[DFT-PBEsol] Ca₄Ge₃Si [Pm, No. 6], partner: GaN(10-10): work of adhesion to GaN(10−10) by PBEsol = 1.25 J/m², wetting ratio with GaN(10−10) by PBEsol = 0.74